GdHCl2 (P63/mmc), 155Gd Mössbauer parameters
functional: r2SCAN+rVV10
isomer shift against a source in SmPd3 (Gd): 0.60 mm/s
quadrupole coupling (Gd): 5.63 mm/s
field gradient Vzz (Gd): 12.8 ×10²¹ V/m²
field gradient's asymmetry (Gd): 0.00

CsGdAuTe3 (Cmcm), 155Gd Mössbauer parameters
functional: r2SCAN+rVV10
isomer shift against a source in SmPd3 (Gd): 0.55 mm/s
quadrupole coupling (Gd): -2.72 mm/s
field gradient Vzz (Gd): -6.19 ×10²¹ V/m²
field gradient's asymmetry (Gd): 0.70

Fr2KGdI6 (Fm-3m), 155Gd Mössbauer parameters
functional: r2SCAN+rVV10
isomer shift against a source in SmPd3 (Gd): 0.52 mm/s
quadrupole coupling (Gd): 0.00 mm/s

GdCo12B6 (R-3m), 155Gd Mössbauer spectrum
functional: r²SCAN
isomer shift against a source in SmPd3 (Gd): 0.48 mm/s
quadrupole coupling (Gd): -1.30 mm/s
field gradient Vzz (Gd): -2.96 ×10²¹ V/m²
field gradient's asymmetry (Gd): 0.00

LaGdO2Br2 (P4mm), 155Gd Mössbauer spectrum
functional: r2SCAN+rVV10
isomer shift against a source in SmPd3 (Gd): 0.56 mm/s
quadrupole coupling (Gd): 8.27 mm/s
field gradient Vzz (Gd): 18.8 ×10²¹ V/m²
field gradient's asymmetry (Gd): 0.00

LiGd2RuO6 (P21/c), 155Gd Mössbauer parameters
functional: r²SCAN
isomer shift against a source in SmPd3 (Gd): 0.55 mm/s
quadrupole coupling (Gd): -6.07 mm/s
field gradient Vzz (Gd): -13.8 ×10²¹ V/m²
field gradient's asymmetry (Gd): 0.40

Cs3Gd2Br9 (R-3c), 155Gd Mössbauer spectrum
functional: r2SCAN+rVV10
isomer shift against a source in SmPd3 (Gd): 0.50 mm/s
quadrupole coupling (Gd): 2.18 mm/s
field gradient Vzz (Gd): 4.94 ×10²¹ V/m²
field gradient's asymmetry (Gd): 0.00

C15 GdNi2, 155Gd Mössbauer parameters
functional: r²SCAN
isomer shift against a source in SmPd3 (Gd): -0.02 mm/s
quadrupole coupling (Gd): 0.00 mm/s